DFT results

HISS run on N-decorated O vacancy near the interface of amorphous SiO2 on amorphous InGaZnO4, 0.8 angstroms inside the InGaZnO4 (amorphous) from interface 1 (remark: one site in one model; shallow levels aren't counted; includes a wider rearrangement of the stack; a more oxidized form may be more stable) finished: stable charge state q at EF = EV (amorphous InGaZnO4) = 5 e